{"formula": "AuGaO2", "sg": "R-3m", "xc": "r2SCAN-L", "cell volume per atom [Å3/atom]": 12}
{"formula": "monoclinic GaLaOSeS", "sg": "#11", "xc": "r²SCAN", "electron effective mass m* [m_0]": 0.83}
{"formula": "Ti2Ga3B", "sg": "Imm2", "xc": "AM05", "remark": "doubtful: it includes the strain energy of another functional's geometry", "alloy formation enthalpy from the P6/mmm parent compounds TiB2 and TiGa2 [meV per atom]": 329.5}
{"formula": "tetragonal LiCaSb", "sg": "#139", "xc": "PBEsol", "remark": "without LO-TO splitting", "maximum zone-center phonon frequency (no LO-TO splitting) [cm⁻¹]": 310}
{"formula": "V2PtGa", "sg": "P4/mmm", "xc": "MS-PBEl", "DOS near E_F (about ±0.2 eV) [states/eV per atom]": 0.947, "average v_F [10⁵ m/s]": 3.349}
{"formula": "Hg4STe3", "sg": "R3m", "xc": "PET-OMAD-S (machine-learned potential)", "enthalpy of formation [eV atom⁻¹]": -0.1}
{"formula": "tetragonal HgZnCuBO4", "sg": "#82", "xc": "PBEsol", "net magnetization [Bohr magnetons per atom]": 0.0}
{"formula": "SrMgZnAl2", "sg": "Imm2", "xc": "LDA", "enthalpy of formation [eV atom⁻¹]": -0.2}
{"formula": "orthorhombic SiGe", "sg": "#51", "case": "+1.5% biaxial strain in the (010) plane", "xc": "PBEsol", "cell volume per atom [Å3/atom]": 22}
{"formula": "monoclinic Ni2CoPt6Mg3", "sg": "#12", "xc": "r²SCAN", "enthalpy of formation [eV atom⁻¹]": -0.5}
{"formula": "monoclinic AlGaB2P4", "sg": "#8", "xc": "r²SCAN", "frequency of the lowest Γ-point optical mode (negative values denote imaginary frequencies) [cm⁻¹]": 110.7}
{"formula": "tetragonal In4TaHf", "sg": "#123", "xc": "LDA", "remark": "doubtful: it includes the strain energy of another functional's geometry", "alloy formation enthalpy from the P4/mmm parent compounds HfIn2 and TaIn2 [meV per atom]": -7.644}